Simulation summary

With B3LYP-D4/C-PCM with 12 explicit outer waters, we obtain for aqueous [Au(C2O4)(OH)(H2O)] (square planar, singlet, ligand bound by 2 carboxyl O; ligand, in any protonation state: oxalate) a mean bond length from Au to the ligand's carboxyl O of 2.015 Å, a mean bond length from Au to hydroxide of 1.968 Å, a mean bond length from Au to water of 2.015 Å, a number of hydrogen bonds donated to the outer waters of 3 and a number of hydrogen bonds accepted from the outer waters of 3.
Calculations on the gas-phase reaction Hf(NMe2)3(OAc) → Hf(NMe2)3 + OAc with PBE0-D3(BJ) (remark: not checked against measurements; the functionals disagree widely) yield a bond dissociation enthalpy at 298 K of 537.5 kJ/mol and a reaction entropy at 298 K and 1 bar of 192 J/(mol K).
With r2SCAN+rVV10//PBE0-D3(BJ), we obtain for the gas-phase reaction Ir(CH2CHCHCH2)Cp → IrCp + CH2CHCHCH2 (remark: not checked against measurements) a reaction enthalpy at 298 K of 454.9 kJ/mol.
Calculations on the reaction SiF2I* → SiFI* + F* on Si-terminated Mo3Si(110) with harmonic transition-state theory on RPBE//rev-vdW-DF2 yield a log10 of the forward rate constant in s⁻¹ (200 °C) of 3.9, a log10 of the forward rate constant in s⁻¹ (300 °C) of 5.5, a log10 of the forward rate constant in s⁻¹ (400 °C) of 6.5 and a log10 of the backward rate constant in s⁻¹ (300 °C, per site at unit coverages) of 8.6.
With CCSD(T)//ωB97X-D3(BJ), we obtain for the gas-phase dissociative electron attachment e⁻ + AsH(iPr) → As(iPr) + H⁻ (remark: not checked against measurements) a thermochemical threshold energy at 0 K of 2.17 eV.
With HSE06 hybrid DFT, we obtain for C adsorbed on free-standing single-layer h-BN (remark: not checked against measurements) a binding energy of the free neutral atom to the sheet (positive if bound) of 0.89 eV.
Calculations on reacted BCl3 (split into BCl2 (on Al and N) and Cl (on Al)) on pristine AlN(10-10) (surface concentration Γ = 1.08 nm⁻²) with r2SCAN on r2SCAN+rVV10 geometries (remark: other products may be lower) yield a shift of the vacuum level by the adsorbate (relative to the adsorbate-free surface) of 0.31 eV.
Calculations on O vacancy near the amorphous HfO$_{2}$/amorphous InGaZnO$_{4}$ interface (2.0 Å into the amorphous InGaZnO4 from interface 2, total charge +1, reaction: H in the O vacancy → the vacancy + H on a nearby anion) with r2SCAN meta-GGA (remark: one path at one site in one model; not checked against measurements) yield a reverse barrier of 1.57 eV.
With ωB97M-V/SMD//B3LYP-D4, we obtain for the aqueous cleavage of the Si-N bond of Si(NH2)2F-NHSiH3 (a cluster model of silicon nitride) by F⁻ with NH4⁺ (3 further explicit waters, etchant at 1 mol/L, its parts already together, associative path) (remark: this method missed its lab check; the change with temperature is unreliable; probably overstates the barrier, as another protonated group would leave first; ωB97M-V's Si-N barriers are far below those from measured etch rates) a Gibbs energy barrier at 80 °C (largest rise from the reactants or any minimum reached first, even off the path) of 41.7 kJ/mol and a log10 of the Eyring rate per bond in s⁻¹ (80 °C, 1 mol/L of preassociated etchant) of 6.7.
With ωB97M-V/C-PCM//B3LYP-D4, we obtain for the aqueous cleavage of the Ge-Ge bond of GeH2(GeH3)-GeH3 (a cluster model of germanium) by water (3 further explicit waters, in pure water, direct path with no adduct) (remark: this method missed its lab check) a Gibbs energy of the reactant complex relative to the separated reactants (25 °C) of 37.6 kJ/mol, a Gibbs energy of the intermediate relative to the separated reactants (with the bond broken and a new group on the center, 25 °C) of 171.0 kJ/mol and a Gibbs energy of the product complex relative to the separated reactants (25 °C) of 47.6 kJ/mol.
With transition-state theory on r2SCAN+rVV10, we obtain for the reaction SiH3CH3(g) → SiH2CH3* + H* (dissociative adsorption) at the two atoms of one dimer (bare Si and bare Si) on clean Si0.75Ge0.25(001)-2×1, strained to the lattice of Si (−1.0%) (2.36 nm² cell) (remark: this method missed its lab check on barriers; one random arrangement of the alloy) a log10 of the rate constant of crossing the barrier in s⁻¹ (from the adsorbed state, 800 °C) of 10.6 and a log10 of the rate constant of crossing the barrier in s⁻¹ (from the adsorbed state, 1000 °C) of 10.9.
Calculations on gaseous TeH(OSiMe3) (name: hydrido(trimethylsiloxo)tellurium) with binary-encounter-Bethe (BEB) theory on Hartree-Fock orbitals with an ωB97M-V threshold (remark: not checked against measurements) yield an electron-impact ionization rate coefficient (Maxwellian electrons, kT = 2 eV) of 6.8e-16 m³/s, an electron-impact ionization rate coefficient (Maxwellian electrons, kT = 3 eV) of 4.6e-15 m³/s, an electron-impact ionization rate coefficient (Maxwellian electrons, kT = 5 eV) of 2.7e-14 m³/s and an electron-impact ionization rate coefficient (Maxwellian electrons, kT = 10 eV) of 1.3e-13 m³/s.
Calculations on interstitial H in tetragonal BaTiO$_{3}$ (No. 99) with r2SCAN with HSE06 band edges (remark: the perfect host is probably unstable at 0 K; a lower state may be missing) yield a highest stable charge of 1 e and a lowest stable charge of 0.00 e.
Calculations on electron-attachment-induced OH loss from gas-phase SiH$_{2}$(OH) giving SiH$_{2}$⁻ with CCSD(T)//ωB97X-D3(BJ) (remark: not checked against measurements) yield a thermochemical threshold energy at 0 K of 3.16 eV.
Calculations on CF$_{2}$ on hydroxylated wz-ZnO(10-10) (3.0 terminal OH, 3.0 bridging OH, 3.0 H$_{2}$O per nm²) (coverage 0.75 per nm², reacted: CHF2 (with H from the surface, on O)) with r2SCAN+rVV10 (remark: not checked against measurements; other products may be lower) yield a reactive adsorption energy from the gas (negative if exothermic) of -3.19 eV.
Calculations on the reaction 2 Ru(EtCp)2(g) + 3 SiH2Cl2(g) → Ru2Si3(s) + 4 cyclo[C(CHCH3)CHCHCHCH](g) + 2 H2(g) + 6 HCl(g) with r2SCAN+rVV10//rev-vdW-DF2 (remark: this method missed its lab check, putting depositions too far uphill) yield an electronic reaction energy of 6.98 eV, a reaction free energy with each gas at 1 bar (200 °C) of 1.39 eV, a reaction free energy with each gas at 1 bar (300 °C) of 0.38 eV and a reaction free energy with each gas at 1 bar (400 °C) of -0.64 eV.
With HISS, we obtain for Sr on Hf's site next to interstitial H in monoclinic HfO2 (P21/c) (net spin 1 μB at charge -2 and 0 μB at charge -3) (remark: one charge is never the lowest (negative U); the pair isn't bound at some charges; one vibration describes it poorly; the host also self-traps holes; such values missed their lab check) an emission width at 0 K (hole capture at charge -3) of 0.53 eV.
With r2SCAN with HSE06 band edges, we obtain for B on Li's site in ferroelectric LiNbO3 (R3c) (in the growth that favours it most, with chemical potentials relative to the elements of -1.21 eV for B and -1.97 eV for Li) (remark: not checked against measurements) a formation energy with Fermi level at valence band top (charge +2) of -6.30 eV and a formation energy with Fermi level in mid gap of -1.27 eV.
Calculations on one Cl atom replacing one O atom in amorphous In-Ga oxide (In:Ga atomic ratio 1:1) (O site, d(O–Ga) = 1.98, 2.04 Å and d(O–In) = 2.16, 2.54 Å in the defect-free cell, E$_{F}$ = E$_{CBM}$, chemical potentials from ½Cl$_{2}$ and ½O$_{2}$) with DD-PBE0 (remark: a learned potential made the glass; not checked against measurements; one site in one model) yield a formation energy (charge +1) of 2.13 eV and a formation energy (charge -1) of 3.88 eV.
Calculations on an O vacancy in the interface region of SiO$_{2}$ on Si(001), model 2 (2-coordinated site (all Si) in amorphous SiO$_{2}$, 5.2 Å away from interface 1) with HSE06 hybrid DFT (remark: one site in one model; one charge is only metastable; this method missed its lab check) yield a transition level above valence band of Si (+2/0) of -0.57 eV, a transition level below conduction band of Si (+2/0) of 1.70 eV, a transition level above valence band of amorphous SiO2 (+2/0) of 3.20 eV, a transition level below conduction band of amorphous SiO2 (+2/0) of 4.28 eV, a transition level above valence band of Si (+1/0) of -1.64 eV and a transition level below conduction band of Si (+1/0) of 2.76 eV.
Calculations on Ru(Me-amd)(CO)2 adsorbed on Ru(0001) (Me-amd: N,N'-dimethylacetamidinate) with rev-vdW-DF2 (remark: this method missed its lab check) yield a formation energy (against Ru(s), CH4(g), NH3(g), H2O(g) and H2(g)) of 5.23 eV.
With LAK on r2SCAN geometries, we obtain for an O atom (bonded to 4 In; 2.68 Å from the defect) at interstitial H (charge -1; as H on metal; nearest metals Zn at 1.7 Å, In at 1.8 Å, Zn at 2.8 Å, In at 2.8 Å and Ga at 2.9 Å) in amorphous InGaZnO$_{4}$ (remark: such values missed their lab check; a learned potential made the glass; usually not the lowest form at this charge) a quadrupole coupling C_Q of ¹⁷O of 2.87 MHz.
With transition-state theory on PBE0-D3(BJ), we obtain for the gas-phase reaction P(iPr)3 → PH(iPr)2 + propene (remark: not checked against measurements) a log10 of the high-pressure rate constant in s⁻¹ (200 °C) of -17.8, a log10 of the high-pressure rate constant in s⁻¹ (300 °C) of -12.3 and a log10 of the high-pressure rate constant in s⁻¹ (400 °C) of -8.4.
Calculations on rock-salt GaN co-doped with 4.17 at.% Zn and 2.08 at.% Ta (cation basis) (zero pressure, one Ga$_{45}$Zn$_{2}$TaN$_{48}$ SQS) with r2SCAN+rVV10 yield a mean Bader charge of Ga of 1.76 e, a mean Bader charge of Ta of 2.69 e, a mean Bader charge of Zn of 1.22 e and a mean Bader charge of N of -1.76 e.